Simulation summary

| formula | symmetry | case | method | remark | result |
|---|---|---|---|---|---|
| calcium silver silicide (Ca2AgSi) | - | thin (010)-oriented layer, thickness: approx. 8 Å, indexing: ordered cell, substitution: Hg for outermost Ag | PBE | - | work function 2.97 eV |
| InGaSSe | P63mc | sheet, 2 layers | LDA | - | energy of cleavage 0.16 J m⁻² |
| (100)-oriented ordered Hf0.5Ti0.5Ge0.5Si1.5 surface | C2 | 6.5 Å slab | PET-OMat-S (machine-learned potential) | - | specific surface energy 1.60 J m⁻² |
| gallium aluminum nitride (GaAl5N6) | Cm | neutral vacancy on the aluminum sublattice (site 4 of 5), supercell of 36 atoms | TPSS | - | net spin magnetisation per cell 3 μ_B; maximum local spin moment 0.443 μ_B |
| tantalum tungsten molybdenum nitride (TaWMo2N4) | P2/m | - | PBEsol | - | mean density of states in a window of roughly ±0.4 eV centred on EF 0.424 states/eV per atom |
| Hf6Te5SeS6 | - | sheet | PBE | doubtful: it includes the strain energy of another functional's geometry | heat of formation -1.23 eV/atom |
| rhenium nitride (Re3N) | P-6m2 | (11-20) facet, 5.6 Å slab | rev-vdW-DF2 | doubtful: it includes the strain energy of another functional's geometry | specific surface energy 4.10 J m⁻² |
| LiLaVO4 | P4/nmm | (100) surface, 5.7 Å film | r2SCAN | - | mean density of states in a window of roughly ±0.2 eV centred on EF 0.244 states/eV per atom; maximum local spin moment 0.770 μ_B |
| SnSi2CGe2 | Imm2 | - | LDA | - | lattice constant a 3.765 angstrom; lattice constant b 11.13 angstrom; lattice constant c 5.322 angstrom; density 4.946 g cm⁻³; average distance from each atom to its closest neighbor 2.100 angstrom; minimum interatomic distance 1.874 angstrom |
| ordered Zr0.75Ti0.25O2 | I-42m | zirconium-site niobium (4-fold site), 1/12 substitution | PBE | - | net spin magnetisation per cell 1 μ_B |
| indium aluminum oxide (InAlO3) | C2/m | (100) facet, 6.4 Å slab | PBE | - | ionization energy 6.70 eV |
| ordered AlSe0.5S0.5 | P63mc | - | PBE+D3(BJ) | - | conduction-band effective mass 0.49 m_0 |